First-principles data

We ran GW (G0W0@r2SCAN) on Ba2SrMoO6 [C2/m] and found that its theoretical band gap is 3.95 eV.